Computed values

1. In2O3 in Pbca, holes: r²SCAN+SOC (remark: The holes are so heavy that they may hop rather than move in bands, which the calculation assumes) Seebeck coefficient S at T = 300 K and doping concentration 1e+18 cm⁻³ 834 uV/K, Seebeck coefficient S at T = 300 K and doping concentration 1e+19 cm⁻³ 636 uV/K, Seebeck coefficient S at T = 300 K and doping concentration 1e+20 cm⁻³ 438 uV/K, Seebeck coefficient S at T = 300 K and doping concentration 1e+21 cm⁻³ 239 uV/K
2. CaSr4O5 in I4/m, p-type carriers: HSE06+SOC Seebeck coefficient S at T = 300 K and doping concentration 1e+18 cm⁻³ 668 uV/K, Seebeck coefficient S at T = 300 K and doping concentration 1e+19 cm⁻³ 471 uV/K, Seebeck coefficient S at T = 300 K and doping concentration 1e+20 cm⁻³ 285 uV/K, Seebeck coefficient S at T = 300 K and doping concentration 1e+21 cm⁻³ 150 uV/K
3. Ag3SbO4 in P4_122, free carriers (electrons): HSE06+SOC Seebeck coefficient S at T = 300 K and doping concentration 1e+18 cm⁻³ -360 uV/K, Seebeck coefficient S at T = 300 K and doping concentration 1e+19 cm⁻³ -174 uV/K, Seebeck coefficient S at T = 300 K and doping concentration 1e+20 cm⁻³ -50 uV/K
4. GeTe2 in I-42d, free carriers (electrons): r²SCAN+SOC (remark: The undoped crystal's own electrons and holes change the coefficient by 10 μV/K or more up to 10¹⁹ per cm³ at 600 K and up to 10¹⁹ at 900 K, and the second set's often at heavier doping and lower temperature too. Those values hang on the gap, and on giving electrons and holes the same relaxation time. r2SCAN usually makes a gap too narrow. HSE06 gives these bands a gap of 0.61 eV) Seebeck coefficient S at T = 300 K and doping concentration 1e+18 cm⁻³ -432 uV/K, Seebeck coefficient S at T = 300 K and doping concentration 1e+19 cm⁻³ -246 uV/K, Seebeck coefficient S at T = 300 K and doping concentration 1e+20 cm⁻³ -87 uV/K, Seebeck coefficient S at T = 300 K and doping concentration 1e+21 cm⁻³ -23 uV/K
5. CdMgS2 in P3m1, p-type carriers: r²SCAN+SOC Seebeck coefficient S at T = 300 K and doping concentration 1e+18 cm⁻³ 602 uV/K, Seebeck coefficient S at T = 300 K and doping concentration 1e+19 cm⁻³ 406 uV/K, Seebeck coefficient S at T = 300 K and doping concentration 1e+20 cm⁻³ 220 uV/K, Seebeck coefficient S at T = 300 K and doping concentration 1e+21 cm⁻³ 70 uV/K
6. Ag2In2TeSe3 in C2, holes: r²SCAN+SOC (remark: The undoped crystal's own electrons and holes change the coefficient by 10 μV/K or more up to 10¹⁸ per cm³ at 600 K and up to 10¹⁹ at 900 K, and the second set's often at heavier doping and lower temperature too. Those values, of which some even have their sign reversed, hang on the gap, and on giving electrons and holes the same relaxation time. r2SCAN usually makes a gap too narrow. HSE06 gives these bands a gap of 0.85 eV) Seebeck coefficient S at T = 300 K and doping concentration 1e+18 cm⁻³ 424 uV/K, Seebeck coefficient S at T = 300 K and doping concentration 1e+19 cm⁻³ 245 uV/K, Seebeck coefficient S at T = 300 K and doping concentration 1e+20 cm⁻³ 123 uV/K, Seebeck coefficient S at T = 300 K and doping concentration 1e+21 cm⁻³ 48 uV/K
7. alpha-SrSiO3 in C2/c, free carriers (electrons): r²SCAN+SOC Seebeck coefficient S at T = 300 K and doping concentration 1e+18 cm⁻³ -397 uV/K, Seebeck coefficient S at T = 300 K and doping concentration 1e+19 cm⁻³ -207 uV/K, Seebeck coefficient S at T = 300 K and doping concentration 1e+20 cm⁻³ -65 uV/K
8. LuOBr in P4/nmm, holes: r²SCAN+SOC Seebeck coefficient S at T = 300 K and doping concentration 1e+18 cm⁻³ 577 uV/K, Seebeck coefficient S at T = 300 K and doping concentration 1e+19 cm⁻³ 381 uV/K, Seebeck coefficient S at T = 300 K and doping concentration 1e+20 cm⁻³ 205 uV/K, Seebeck coefficient S at T = 300 K and doping concentration 1e+21 cm⁻³ 71 uV/K